Relaxed structures from a DFT study of interstitial F at the Si core of the 30° Shockley partial in SiC (F-43m)

They can include metastable forms and reference structures, such as a clean host or a free molecule. Learned potentials proposed many of the starting structures, and made any amorphous part.

The defect in the perfect supercell (C288FSi288, charge +1), relaxed in r2SCAN:
577
Lattice="16.0065 -15.0911 0 16.0065 15.0911 0 0 0 12.3218" pbc="T T T"
C 16.003 -13.206 0.001
Si 17.782 -12.577 0.001
C 12.447 -10.689 0.001
C 17.776 -10.691 0.004
Si 14.226 -10.062 0.001
Si 19.556 -10.062 0.002
C 8.892 -8.175 0
C 14.225 -8.175 0.001
C 19.545 -8.174 0.011
Si 10.671 -7.547 0
Si 16.004 -7.546 0.001
Si 21.32 -7.529 0.004
C 10.671 -5.661 0.001
C 16.006 -5.66 0.002
C 21.335 -5.642 0.01
Si 7.115 -5.033 0
Si 12.45 -5.033 0
Si 17.785 -5.03 0.001
Si 23.119 -5.022 0.001
C 7.114 -3.148 0.001
C 12.451 -3.147 0.001
C 17.785 -3.143 0.001
C 23.119 -3.134 0.002
C 28.46 -3.137 0
Si 3.556 -2.519 0
Si 8.893 -2.519 0
Si 14.228 -2.516 -0.001
Si 19.563 -2.511 0
Si 24.899 -2.51 -0.001
C 3.552 -0.636 0.001
C 8.894 -0.636 0.001
C 14.229 -0.63 0
C 19.563 -0.625 0
C 24.898 -0.623 0
C 30.234 -0.626 0
Si -0.001 0 0
Si 5.331 -0.009 0
Si 10.673 -0.009 0.003
Si 16.007 0.001 -0.001
Si 21.342 0.004 -0.001
Si 26.678 0.003 0
C 5.324 1.869 0.002
C 10.678 1.87 0.009
C 16.008 1.887 0
C 21.342 1.89 0
C 26.676 1.889 0
Si 7.104 2.496 0.015
Si 12.451 2.514 0.001
Si 23.121 2.518 -0.001
Si 28.455 2.516 0
C 12.467 4.401 0.008
C 17.788 4.403 -0.001
C 23.12 4.403 0
Si 8.897 5.028 0.004
Si 14.237 5.032 0.002
Si 19.566 5.032 -0.001
Si 24.899 5.031 0
C 14.234 6.919 -0.001
C 19.565 6.918 -0.001
Si 21.343 7.545 0
Si 10.686 7.563 0.012
C 10.682 9.449 0
C 16.009 9.433 0
C 21.343 9.431 0
Si 17.787 10.061 0
C 17.784 11.945 0
Si 14.23 12.579 -0.001
C 7.073 4.34 0.074
C 8.936 6.976 0.073
Si 15.115 -12.576 1.541
C 15.112 -10.691 1.542
Si 11.559 -10.061 1.54
Si 16.89 -10.062 1.542
C 11.559 -8.175 1.541
C 16.888 -8.175 1.545
C 22.229 -8.173 1.543
Si 8.004 -7.546 1.54
Si 13.337 -7.547 1.541
Si 18.665 -7.545 1.545
C 8.004 -5.661 1.541
C 13.338 -5.661 1.541
C 18.671 -5.657 1.544
C 24.004 -5.642 1.549
Si 9.782 -5.033 1.54
Si 15.117 -5.031 1.54
Si 20.45 -5.022 1.544
Si 25.788 -5.025 1.538
C 4.446 -3.146 1.541
C 9.783 -3.148 1.541
C 15.118 -3.145 1.541
C 20.45 -3.136 1.544
C 25.788 -3.138 1.541
Si 6.225 -2.518 1.541
Si 11.562 -2.52 1.541
Si 16.895 -2.514 1.54
Si 22.23 -2.508 1.541
Si 27.568 -2.512 1.539
C 0.887 -0.63 1.541
C 6.225 -0.634 1.542
C 11.564 -0.637 1.543
C 16.896 -0.628 1.54
C 22.23 -0.622 1.541
C 27.566 -0.626 1.54
Si 2.666 -0.002 1.54
Si 8.006 -0.009 1.543
Si 13.34 -0.002 1.54
Si 18.674 0.003 1.539
Si 24.009 0.004 1.54
Si 29.345 0.001 1.54
C 2.663 1.884 1.542
C 13.343 1.883 1.542
C 18.675 1.889 1.54
C 24.009 1.89 1.54
C 29.343 1.887 1.541
Si 4.442 2.513 1.54
Si 9.785 2.511 1.542
Si 15.12 2.516 1.539
Si 20.453 2.518 1.539
Si 25.788 2.517 1.54
C 15.126 4.402 1.542
C 20.454 4.404 1.54
C 25.787 4.403 1.54
Si 11.566 5.03 1.541
Si 16.901 5.032 1.54
Si 22.232 5.032 1.54
C 11.577 6.917 1.548
C 16.899 6.918 1.54
C 22.232 6.917 1.54
Si 13.348 7.547 1.541
Si 18.677 7.547 1.539
C 13.342 9.434 1.54
C 18.675 9.432 1.54
Si 15.12 10.063 1.54
Si 20.454 10.06 1.54
C 15.118 11.948 1.54
Si 16.896 12.576 1.54
C 20.435 -10.691 1.551
Si 24.016 -7.529 1.556
C 8.009 1.869 1.55
C 9.793 4.393 1.555
Si 6.212 5.018 1.557
C 16.003 -13.206 3.082
Si 17.782 -12.577 3.081
C 12.446 -10.69 3.081
C 17.776 -10.69 3.085
Si 14.224 -10.061 3.081
Si 19.554 -10.061 3.083
C 8.892 -8.175 3.081
C 14.224 -8.176 3.082
C 19.558 -8.173 3.085
Si 10.671 -7.547 3.08
Si 16.002 -7.546 3.082
Si 21.34 -7.544 3.078
C 10.671 -5.662 3.081
C 16.004 -5.659 3.082
C 21.339 -5.655 3.084
Si 7.115 -5.032 3.081
Si 12.45 -5.033 3.081
Si 17.783 -5.028 3.081
Si 23.117 -5.021 3.082
C 7.115 -3.147 3.081
C 12.451 -3.149 3.081
C 17.784 -3.142 3.082
C 23.117 -3.135 3.083
C 28.456 -3.142 3.08
Si 3.558 -2.516 3.081
Si 8.894 -2.521 3.081
Si 14.229 -2.517 3.08
Si 19.561 -2.51 3.081
Si 24.898 -2.511 3.08
C 3.557 -0.63 3.081
C 8.896 -0.638 3.084
C 14.23 -0.631 3.081
C 19.562 -0.624 3.081
C 24.898 -0.625 3.081
C 30.233 -0.628 3.08
Si -0.001 0 3.081
Si 5.336 -0.001 3.08
Si 10.674 -0.005 3.081
Si 16.008 0.001 3.079
Si 21.341 0.005 3.08
Si 26.677 0.002 3.08
C 5.335 1.885 3.082
C 10.676 1.879 3.084
C 16.01 1.886 3.08
C 21.341 1.891 3.08
C 26.676 1.888 3.08
Si 7.116 2.513 3.081
Si 12.453 2.514 3.08
Si 17.787 2.518 3.079
Si 23.12 2.518 3.08
Si 28.455 2.515 3.081
C 7.114 4.4 3.094
C 12.458 4.399 3.083
C 17.789 4.403 3.08
C 23.12 4.403 3.08
Si 8.894 5.029 3.081
Si 14.234 5.031 3.08
Si 19.567 5.032 3.079
Si 24.899 5.031 3.08
C 8.893 6.917 3.093
C 14.236 6.917 3.082
C 19.566 6.918 3.08
Si 10.673 7.545 3.079
Si 16.012 7.547 3.08
Si 21.344 7.546 3.08
C 10.671 9.434 3.08
C 16.009 9.433 3.08
C 21.343 9.431 3.081
Si 12.45 10.062 3.079
Si 17.787 10.062 3.08
C 17.786 11.947 3.08
Si 14.228 12.577 3.08
Si 15.115 -12.576 4.621
C 15.111 -10.69 4.622
C 20.448 -10.689 4.623
Si 11.559 -10.061 4.621
Si 16.889 -10.061 4.621
C 11.558 -8.175 4.621
C 16.891 -8.174 4.623
C 22.228 -8.172 4.623
Si 8.004 -7.546 4.621
Si 13.336 -7.547 4.621
Si 18.671 -7.544 4.621
C 8.004 -5.661 4.621
C 13.338 -5.662 4.622
C 18.671 -5.657 4.623
C 24.007 -5.655 4.621
Si 9.783 -5.034 4.621
Si 15.116 -5.031 4.621
Si 20.45 -5.027 4.62
Si 25.787 -5.029 4.619
C 9.784 -3.15 4.621
C 4.447 -3.145 4.621
C 15.117 -3.145 4.622
C 20.45 -3.139 4.622
C 25.787 -3.141 4.62
Si 6.226 -2.517 4.621
Si 11.562 -2.52 4.62
Si 16.895 -2.514 4.62
Si 22.229 -2.507 4.62
Si 27.567 -2.514 4.62
C 0.888 -0.629 4.621
C 6.226 -0.631 4.622
C 11.564 -0.635 4.621
C 16.896 -0.628 4.621
C 22.229 -0.622 4.621
C 27.565 -0.627 4.62
Si 2.668 0 4.621
Si 8.006 -0.004 4.62
Si 13.341 -0.002 4.62
Si 18.674 0.004 4.62
Si 24.009 0.004 4.62
Si 29.345 0 4.62
C 2.666 1.886 4.622
C 8.006 1.881 4.622
C 13.344 1.883 4.621
C 18.675 1.889 4.62
C 24.009 1.89 4.62
C 29.343 1.886 4.621
Si 4.446 2.516 4.621
Si 9.785 2.513 4.62
Si 15.12 2.516 4.619
Si 20.453 2.519 4.62
Si 25.788 2.517 4.62
C 9.786 4.399 4.622
C 15.124 4.401 4.62
C 20.455 4.404 4.62
C 25.787 4.402 4.621
Si 6.225 5.031 4.62
Si 11.564 5.029 4.619
Si 16.901 5.032 4.619
Si 22.233 5.032 4.62
C 11.566 6.917 4.62
C 16.902 6.918 4.62
C 22.232 6.917 4.62
Si 8.002 7.546 4.619
Si 13.343 7.546 4.619
Si 18.678 7.547 4.62
C 13.34 9.433 4.62
C 18.676 9.433 4.62
Si 15.119 10.062 4.62
Si 20.454 10.061 4.62
C 15.117 11.948 4.62
Si 16.896 12.576 4.62
C 16.003 -13.206 6.161
Si 17.782 -12.577 6.161
C 12.446 -10.69 6.161
C 17.776 -10.69 6.16
Si 14.224 -10.061 6.161
Si 19.555 -10.06 6.159
C 8.892 -8.175 6.161
C 14.224 -8.175 6.162
C 19.559 -8.173 6.162
Si 10.67 -7.547 6.161
Si 16.002 -7.545 6.16
Si 21.341 -7.544 6.163
C 10.671 -5.662 6.162
C 16.004 -5.659 6.162
C 21.339 -5.654 6.161
Si 7.115 -5.032 6.161
Si 12.45 -5.033 6.161
Si 17.783 -5.028 6.161
Si 23.117 -5.02 6.157
C 7.115 -3.147 6.161
C 12.451 -3.149 6.161
C 17.784 -3.142 6.162
C 23.117 -3.134 6.159
C 28.456 -3.142 6.16
Si 3.558 -2.515 6.161
Si 8.895 -2.521 6.16
Si 14.229 -2.516 6.161
Si 19.561 -2.51 6.16
Si 24.898 -2.511 6.16
C 3.557 -0.63 6.161
C 8.896 -0.638 6.159
C 14.23 -0.631 6.161
C 19.562 -0.624 6.161
C 24.898 -0.624 6.16
C 30.233 -0.628 6.161
Si -0.001 0 6.161
Si 5.336 -0.001 6.161
Si 10.674 -0.005 6.159
Si 16.008 0.001 6.16
Si 21.341 0.005 6.16
Si 26.677 0.002 6.16
C 5.335 1.885 6.162
C 10.677 1.879 6.159
C 16.01 1.886 6.16
C 21.341 1.891 6.161
C 26.676 1.888 6.161
Si 7.117 2.513 6.16
Si 12.453 2.514 6.158
Si 17.787 2.518 6.16
Si 23.12 2.518 6.16
Si 28.455 2.516 6.161
C 7.114 4.4 6.152
C 12.458 4.4 6.158
C 17.79 4.403 6.16
C 23.12 4.403 6.161
Si 8.895 5.03 6.158
Si 14.234 5.031 6.157
Si 19.567 5.032 6.16
Si 24.899 5.031 6.161
C 8.894 6.918 6.15
C 14.237 6.918 6.157
C 19.566 6.918 6.16
Si 10.674 7.545 6.158
Si 16.012 7.547 6.158
Si 21.344 7.546 6.16
C 10.671 9.434 6.161
C 16.009 9.433 6.16
C 21.343 9.431 6.161
Si 12.451 10.062 6.16
Si 17.787 10.062 6.16
C 17.786 11.947 6.161
Si 14.229 12.577 6.16
Si 15.116 -12.576 7.701
C 15.112 -10.69 7.702
C 20.436 -10.691 7.696
Si 11.559 -10.061 7.701
Si 16.891 -10.061 7.701
C 11.559 -8.175 7.702
C 16.888 -8.175 7.7
C 22.23 -8.173 7.703
Si 8.004 -7.546 7.701
Si 13.337 -7.547 7.702
Si 18.666 -7.545 7.698
Si 24.017 -7.528 7.682
C 8.004 -5.661 7.701
C 13.338 -5.661 7.702
C 18.672 -5.657 7.701
C 24.005 -5.641 7.694
Si 9.782 -5.033 7.701
Si 15.117 -5.031 7.702
Si 20.45 -5.021 7.697
Si 25.789 -5.024 7.7
C 4.446 -3.146 7.701
C 9.783 -3.148 7.702
C 15.117 -3.145 7.702
C 20.45 -3.136 7.699
C 25.788 -3.137 7.7
Si 6.225 -2.518 7.701
Si 11.562 -2.52 7.7
Si 16.895 -2.514 7.701
Si 22.23 -2.508 7.699
Si 27.568 -2.512 7.7
C 0.888 -0.63 7.701
C 6.225 -0.634 7.701
C 11.564 -0.637 7.699
C 16.896 -0.628 7.702
C 22.23 -0.622 7.7
C 27.566 -0.625 7.7
Si 2.667 -0.002 7.701
Si 8.007 -0.009 7.697
Si 13.34 -0.002 7.699
Si 18.674 0.003 7.7
Si 24.009 0.004 7.7
Si 29.345 0.001 7.701
C 2.663 1.884 7.702
C 8.009 1.869 7.694
C 13.343 1.884 7.699
C 18.675 1.889 7.701
C 24.009 1.89 7.701
C 29.343 1.887 7.701
Si 4.443 2.513 7.702
Si 9.785 2.511 7.697
Si 15.12 2.516 7.699
Si 20.453 2.518 7.7
Si 25.788 2.517 7.701
C 9.793 4.394 7.689
C 15.126 4.402 7.698
C 20.454 4.404 7.701
C 25.787 4.403 7.701
Si 6.213 5.02 7.683
Si 11.566 5.031 7.696
Si 16.901 5.032 7.698
Si 22.232 5.032 7.701
C 11.579 6.918 7.692
C 16.9 6.918 7.7
C 22.232 6.917 7.701
Si 13.349 7.547 7.695
Si 18.677 7.547 7.7
C 13.343 9.435 7.7
C 18.676 9.432 7.7
Si 15.12 10.063 7.699
Si 20.454 10.06 7.701
C 15.118 11.949 7.7
Si 16.897 12.576 7.701
C 16.003 -13.205 9.242
Si 17.782 -12.577 9.242
C 12.447 -10.689 9.242
C 17.776 -10.691 9.241
Si 14.226 -10.061 9.242
Si 19.557 -10.062 9.241
C 8.892 -8.175 9.242
C 14.225 -8.175 9.242
C 19.547 -8.174 9.236
Si 10.671 -7.547 9.242
Si 16.004 -7.546 9.242
Si 21.321 -7.53 9.237
C 10.671 -5.661 9.242
C 16.006 -5.66 9.243
C 21.336 -5.643 9.235
Si 7.115 -5.032 9.241
Si 12.45 -5.033 9.242
Si 17.785 -5.03 9.242
Si 23.12 -5.022 9.239
C 7.114 -3.148 9.242
C 12.451 -3.147 9.242
C 17.785 -3.143 9.242
C 23.119 -3.133 9.24
C 28.46 -3.136 9.241
Si 3.556 -2.519 9.241
Si 8.893 -2.519 9.241
Si 14.228 -2.516 9.241
Si 19.563 -2.511 9.241
Si 24.899 -2.509 9.241
C 3.552 -0.636 9.242
C 8.894 -0.636 9.242
C 14.229 -0.63 9.242
C 19.563 -0.625 9.242
C 24.898 -0.623 9.241
C 30.234 -0.626 9.241
Si 0 0 9.241
Si 5.331 -0.009 9.242
Si 10.673 -0.008 9.237
Si 16.007 0.001 9.241
Si 21.342 0.004 9.241
Si 26.678 0.003 9.241
C 5.324 1.869 9.242
C 10.678 1.87 9.234
C 16.008 1.887 9.241
C 21.342 1.89 9.241
C 26.676 1.889 9.241
Si 7.104 2.495 9.225
Si 12.452 2.515 9.237
Si 17.786 2.518 9.24
Si 23.121 2.518 9.241
Si 28.455 2.516 9.241
C 7.07 4.34 9.173
C 12.467 4.401 9.233
C 17.788 4.403 9.241
C 23.12 4.403 9.241
Si 8.896 5.03 9.233
Si 14.237 5.032 9.235
Si 19.566 5.032 9.24
Si 24.899 5.031 9.241
C 14.234 6.919 9.24
C 19.565 6.918 9.241
C 8.937 6.98 9.171
Si 16.01 7.547 9.24
Si 21.343 7.546 9.241
Si 10.687 7.564 9.222
C 16.009 9.433 9.24
C 21.343 9.431 9.241
C 10.683 9.45 9.24
Si 12.456 10.07 9.24
Si 17.787 10.061 9.241
C 17.784 11.945 9.241
Si 14.231 12.58 9.241
Si 15.116 -12.576 10.782
C 15.113 -10.69 10.783
C 20.432 -10.698 10.785
Si 11.559 -10.061 10.782
Si 16.892 -10.062 10.783
C 11.559 -8.175 10.782
C 16.89 -8.175 10.784
C 22.147 -8.115 10.784
Si 8.004 -7.546 10.781
Si 13.338 -7.547 10.782
Si 18.67 -7.547 10.783
Si 24.011 -7.534 10.778
C 8.004 -5.661 10.782
C 13.339 -5.661 10.783
C 18.674 -5.658 10.783
C 24.01 -5.636 10.783
Si 9.782 -5.033 10.782
Si 15.117 -5.031 10.782
Si 20.453 -5.025 10.782
Si 25.791 -5.022 10.78
C 4.446 -3.147 10.782
C 9.783 -3.148 10.782
C 15.118 -3.145 10.783
C 20.451 -3.138 10.783
C 25.791 -3.134 10.781
Si 6.225 -2.519 10.782
Si 11.561 -2.519 10.781
Si 16.896 -2.514 10.781
Si 22.231 -2.51 10.781
Si 27.569 -2.509 10.781
C 0.886 -0.631 10.782
C 6.223 -0.635 10.783
C 11.562 -0.634 10.782
C 16.896 -0.628 10.782
C 22.23 -0.623 10.782
C 27.567 -0.624 10.781
Si 2.665 -0.004 10.782
Si 8.003 -0.001 10.781
Si 13.339 0 10.781
Si 18.674 0.003 10.781
Si 24.01 0.004 10.781
Si 29.346 0.002 10.781
C 2.66 1.88 10.783
C 8.003 1.882 10.783
C 13.341 1.886 10.781
C 18.675 1.889 10.781
C 24.009 1.89 10.781
C 29.343 1.888 10.782
Si 4.441 2.51 10.782
Si 9.8 2.496 10.78
Si 15.118 2.517 10.78
Si 20.453 2.518 10.781
Si 25.788 2.517 10.781
C 9.866 4.342 10.785
C 15.123 4.403 10.781
C 20.454 4.404 10.781
C 25.787 4.403 10.782
Si 6.216 5.027 10.78
Si 11.585 5.021 10.778
Si 16.899 5.032 10.78
Si 22.232 5.032 10.781
F 8.003 5.661 10.778
C 11.564 6.919 10.781
C 16.899 6.918 10.781
C 22.232 6.917 10.781
Si 13.34 7.548 10.779
Si 18.677 7.546 10.781
C 13.343 9.436 10.781
C 18.675 9.432 10.781
Si 15.12 10.062 10.78
Si 20.454 10.059 10.781
C 15.118 11.949 10.781
Si 16.896 12.575 10.781
Si 17.786 2.517 12.32
Si 16.01 7.547 12.32
Si 12.455 10.069 12.32
